{"formula": "La2PdGa8", "sg": "P4/mmm", "xc": "r²SCAN", "partial DOS of La 5d states at E_F per eV and La atom": 0.48, "partial DOS of La 4f states at E_F per eV and La atom": 0.12, "partial DOS of Pd 4d states at E_F per eV and Pd atom": 0.20, "partial DOS of Ga 4s states at E_F per eV and Ga atom": 0.060, "partial DOS of Ga 4p states at E_F per eV and Ga atom": 0.28}
{"formula": "Mg4Pd2PtAu", "sg": "R-3m", "xc": "r²SCAN", "partial DOS of Pd 4d states at E_F per eV and Pd atom": 0.18, "partial DOS of Pt 5d states at E_F per eV and Pt atom": 0.21, "partial DOS of Au 5d states at E_F per eV and Au atom": 0.063}
{"formula": "CoTe2", "sg": "Pa-3", "xc": "r²SCAN", "partial DOS of Co 3d states at E_F per eV and Co atom": 0.27, "partial DOS of Te 5s states at E_F per eV and Te atom": 0.014, "partial DOS of Te 5p states at E_F per eV and Te atom": 0.24}
{"formula": "V3PdAu", "sg": "I4mm", "xc": "r²SCAN", "partial DOS of V 3d states at E_F per eV and V atom": 0.91, "partial DOS of Pd 4d states at E_F per eV and Pd atom": 0.29, "partial DOS of Au 5d states at E_F per eV and Au atom": 0.11}